Task: estimate the HSE06 result for In incorporated on the Ga sublattice neighboring Be incorporated on the Ga sublattice in hexagonal gallium nitride (charge 0, spin 1/2, about C1 symmetry, nucleus: Be with 3 N at 1.68 to 1.72 Å, part of the defect, 2.67 Å from the atom with the most spin).
Answer: principal ⁹Be hyperfine coupling smallest in magnitude 0.16 MHz, ⁹Be hyperfine tensor principal value intermediate in absolute size 1.77 MHz and principal ⁹Be hyperfine coupling largest in magnitude 1.79 MHz